Simulation summary

At the HSE06+D3(BJ)//r²SCAN+rVV10 level, Ta 2-mer on monolayer hexagonal BN (minimum-energy configuration found, non-reacted with the surface) (remark: the same calculation in r2SCAN+rVV10 missed its lab check) shows a per-atom dissociation energy of the supported cluster into isolated adatoms of 2.03 eV, a dissociation energy for loss of one atom as an isolated adatom of 4.06 eV and an average energy per atom needed to remove all atoms of the cluster from the surface to vacuum as free atoms of 2.67 eV. According to r²SCAN+rVV10, Cu cluster with 5 atoms on a free-standing MoS$_2$ single layer containing V_S at one in 16 top S sites (minimum-energy configuration found, non-reacted with the surface) (remark: this method missed its lab check; each separated part has a vacancy of its own) has a per-atom dissociation energy of the supported cluster into isolated adatoms of -0.32 eV, a dissociation energy for loss of one atom as an isolated adatom of -0.82 eV and a fragmentation energy into adsorbed clusters of 3 and 2 atoms of -0.01 eV. According to rev-vdW-DF2, W_3/H:Si(100)-(2×1), each dimer atom singly H-capped (energetically lowest form found, including reactive binding to the surface) (remark: the same calculation in r2SCAN+rVV10 missed its lab check; an atom lies within the surface; includes the cost of raising sunken adatoms to the surface; it reacts with the surface, and a lower structure may well be missing) has a per-atom dissociation energy of the supported cluster into isolated adatoms of 1.77 eV. At the rev-vdW-DF2 level, a 2-atom W cluster on α-cristobalite SiO2(101) with 4.9 Cl per nm² (lowest form found, unreacted with the surface) (remark: the same calculation in r2SCAN+rVV10 missed its lab check; rests on an intact structure that is metastable against reacting with the surface) shows a per-atom dissociation energy of the supported cluster into isolated adatoms of 2.59 eV, a dissociation energy for loss of one atom as an isolated adatom of 5.18 eV, an excess energy per atom relative to the bulk metal of 5.83 eV and an average energy per atom needed to remove all atoms of the cluster from the surface to vacuum as free atoms of 2.90 eV. According to RPBE, a 5-atom Ti cluster on bare TaC(100) (lowest form found, unreacted with the surface) (remark: the same calculation in r2SCAN+rVV10 missed its lab check) has a per-atom dissociation energy of the supported cluster into isolated adatoms of 0.90 eV, a dissociation energy for loss of one atom as an isolated adatom of 0.83 eV, an excess energy per atom relative to the bulk metal of 0.56 eV, an average energy per atom needed to remove all atoms of the cluster from the surface to vacuum as free atoms of 4.25 eV and a fragmentation energy into adsorbed clusters of 3 and 2 atoms of 1.61 eV. At the rev-vdW-DF2 level, a 5-atom Ru cluster on bare α-Al2O3(0001) (lowest form found, unreacted with the surface) (remark: the same calculation in r2SCAN+rVV10 missed its lab check) shows a per-atom dissociation energy of the supported cluster into isolated adatoms of 2.51 eV, a dissociation energy for loss of one atom as an isolated adatom of 3.46 eV, an excess energy per atom relative to the bulk metal of 2.61 eV, an average energy per atom needed to remove all atoms of the cluster from the surface to vacuum as free atoms of 4.55 eV and a fragmentation energy into adsorbed clusters of 3 and 2 atoms of 4.05 eV. At the GGA-PBEsol level, Ag_4 cluster on the clean Ta-terminated θ-TaN(0001) surface (minimum-energy configuration found, non-reacted with the surface) (remark: the same calculation in r2SCAN+rVV10 missed its lab check) shows a per-atom dissociation energy of the supported cluster into isolated adatoms of 0.07 eV, a dissociation energy for loss of one atom as an isolated adatom of 0.13 eV, an excess energy per atom relative to the bulk metal of -0.39 eV, an average energy per atom needed to remove all atoms of the cluster from the surface to vacuum as free atoms of 3.48 eV and a fragmentation energy into adsorbed clusters of 2 and 2 atoms of 0.22 eV. At the r²SCAN+rVV10 level, a 4-atom Co cluster on Cu(100) (lowest form found, unreacted with the surface) (remark: this method missed its lab check) shows a per-atom dissociation energy of the supported cluster into isolated adatoms of 0.45 eV, a dissociation energy for loss of one atom as an isolated adatom of 0.79 eV, an average energy per atom needed to remove all atoms of the cluster from the surface to vacuum as free atoms of 3.85 eV and a fragmentation energy into adsorbed clusters of 2 and 2 atoms of 0.92 eV. According to GGA-PBEsol, a 4-atom Ti cluster on Ru(0001) (lowest form found, unreacted with the surface) (remark: the same calculation in r2SCAN+rVV10 missed its lab check) has a per-atom dissociation energy of the supported cluster into isolated adatoms of -0.11 eV, a dissociation energy for loss of one atom as an isolated adatom of -0.30 eV, an excess energy per atom relative to the bulk metal of -0.80 eV, an average energy per atom needed to remove all atoms of the cluster from the surface to vacuum as free atoms of 6.63 eV and a fragmentation energy into adsorbed clusters of 2 and 2 atoms of -0.19 eV. According to r²SCAN+rVV10, an adsorbed molybdenum cluster of 4 atoms on clean MgO(100) (minimum-energy configuration found, non-reacted with the surface) (remark: this method missed its lab check) has a per-atom dissociation energy of the supported cluster into isolated adatoms of 2.18 eV, a dissociation energy for loss of one atom as an isolated adatom of 3.75 eV, an excess energy per atom relative to the bulk metal of 3.17 eV, an average energy per atom needed to remove all atoms of the cluster from the surface to vacuum as free atoms of 2.82 eV and a fragmentation energy into adsorbed clusters of 2 and 2 atoms of 2.99 eV. According to GGA-PBEsol, an adsorbed molybdenum cluster of 3 atoms on clean GaN(10$\bar{1}$0) (minimum-energy configuration found, non-reacted with the surface) (remark: the same calculation in r2SCAN+rVV10 missed its lab check; rests on an intact structure that is metastable against reacting with the surface) has a per-atom dissociation energy of the supported cluster into isolated adatoms of 1.30 eV, a dissociation energy for loss of one atom as an isolated adatom of 1.48 eV, an excess energy per atom relative to the bulk metal of 2.48 eV and an average energy per atom needed to remove all atoms of the cluster from the surface to vacuum as free atoms of 4.64 eV. At the r²SCAN+rVV10 level, a 4-atom Ir cluster on bare TiN(100) (lowest form found, unreacted with the surface) (remark: this method missed its lab check) shows a per-atom dissociation energy of the supported cluster into isolated adatoms of 1.08 eV, a dissociation energy for loss of one atom as an isolated adatom of 1.88 eV, an excess energy per atom relative to the bulk metal of 1.83 eV, an average energy per atom needed to remove all atoms of the cluster from the surface to vacuum as free atoms of 5.75 eV and a fragmentation energy into adsorbed clusters of 2 and 2 atoms of 2.38 eV.